We ran DD-PBE0 on HSE06 geometries on a W dopant on a Hf site (W_Hf) in Hf1 O2 (Pca2_1, No. 29) (charge -2, spin 1, about C1 symmetry) (remark: this charge is never the stable one; the electron may be partly the host's own) and found that its net spin on all the Hf atoms is 0.05 electrons, its net spin on all the O atoms is 0.41 electrons and its net spin on all the W atoms is 1.54 electrons. When the W-Mg pair (W_Hf–Mg_Hf) in ordered Hf0.5Zr0.5O2 (Pc, No. 7) (polar orthorhombic phase, Hf and Zr in alternate (001) planes, charge -1, spin 1/2, about C1 symmetry) is calculated with DD-PBE0 on HSE06 geometries, the net spin on all the Hf atoms is 0.01 electrons, the net spin on all the Mg atoms is 0.00 electrons, the net spin on all the O atoms is 0.21 electrons, the net spin on all the W atoms is 0.74 electrons and the net spin on all the Zr atoms is 0.04 electrons. When a vanadium dopant on a Hf site in Hf1 O4 Si1 (I4_1/amd, No. 141) (charge -2, spin 3/2, about C2v symmetry) is calculated with HSE06, the net spin on all the Hf atoms is 0.02 electrons, the net spin on all the O atoms is 0.23 electrons, the net spin on all the Si atoms is 0.02 electrons and the net spin on all the V atoms is 2.73 electrons.